HfZrO4 in P-1, W on Hf's site, an ordered alloy
functional: DD-RSH-CAM
emission width at 300 K (hole capture at charge +1): 0.69 eV

4H-silicon carbide in P6₃mc, Mo_{C}, on the 2b site with 4 Si neighbours at a mean 1.88 Å
functional: DD-RSH-CAM
emission width at 300 K (hole capture at charge 0): 0.37 eV

gallium(III) nitride, Mn_{Ga}
functional: DD-RSH-CAM
remark: this method missed its lab check on levels
emission width at 300 K (electron capture at charge 0): 0.55 eV

wurtzite beryllia, N_{O}
functional: DD-RSH-CAM
remark: this method missed its lab check on levels
emission width at 300 K (electron capture at charge 0): 1.05 eV

monoclinic GaAl₇N₈ in Cm, Ni_{Al}, an ordered alloy, on the 2a site with 4 N neighbours at a mean 1.90 Å
functional: HSE06
remark: this method missed its lab check on levels
emission width at 300 K (electron capture at charge 0): 0.58 eV

monoclinic gallia, Mn_{Ga}, on the 4i site with 6 O neighbours at a mean 2.00 Å
functional: HSE06
remark: this method missed its lab check on levels
emission width at 300 K (hole capture at charge 0): 0.70 eV

β-silicon nitride in P6₃/m, Mn_{Si}
functional: HSE06
remark: this method missed its lab check on levels
emission width at 300 K (hole capture at charge -2): 0.69 eV

hexagonal boron nitride, Tiᵢ
functional: HSE06
remark: a lower state may be missing; this method missed its lab check on levels
emission width at 300 K (electron capture at charge +2): 0.47 eV

ZnInGaO4 in R3m, Cd on In's site
functional: HSE06
remark: may be too shallow; not checked against measurements
emission width at 300 K (electron capture at charge 0): 0.49 eV

cubic carbon in Fd3̄m, Pᵢ
functional: HSE06
remark: a lower state may be missing; this method missed its lab check on levels
emission width at 300 K (electron capture at charge +1): 0.35 eV

aluminum arsenide, Ge_{As}
functional: HSE06
remark: not checked against measurements
emission width at 300 K (electron capture at charge 0): 0.34 eV

α-arsenic(III) selenide, Wᵢ
functional: DD-RSH-CAM
remark: a lower state may be missing; this method missed its lab check on levels
emission width at 300 K (electron capture at charge +1): 0.22 eV

α-Al2O3 in R-3c, interstitial K
functional: DD-RSH-CAM
remark: a lower state may be missing; the carriers may be the host's own; this method missed its lab check on levels
emission width at 300 K (hole capture at charge 0): 0.89 eV

polar orthorhombic zirconium oxide, Cuᵢ
functional: HSE06
remark: a lower state may be missing; the carriers may be the host's own; this method missed its lab check on levels
emission width at 300 K (electron capture at charge +2): 0.74 eV

monoclinic YAl₃N₄ in Cm, C_{N}, an ordered alloy, on the 2a site with 2 Al + 2 Y neighbours at a mean 1.99 Å
functional: DD-RSH-CAM
remark: this method missed its lab check on levels
emission width at 300 K (hole capture at charge -1): 0.51 eV

rhombohedral LN in R3c, Ruᵢ
functional: DD-RSH-CAM
remark: a lower state may be missing; the guest may have taken a host atom's site; this method missed its lab check on levels
emission width at 300 K (hole capture at charge +3): 0.70 eV